solid Mo(iPr-amd)(C5Me5)(C3H9NSi) (C3H9NSi has SMILES C[Si](C)(C)[N-2]), P21/c molecular crystal with 8 formula units in the primitive unit cell
functional: rev-vdW-DF2
average Mo-N bond distance: 2.018 Å
average Mo-C bond distance: 2.370 Å
closest approach of hydrogen atoms in different molecules: 2.04 Å
closest approach of carbon atoms in different molecules: 3.29 Å
shortest intermolecular carbon–hydrogen contact distance: 2.75 Å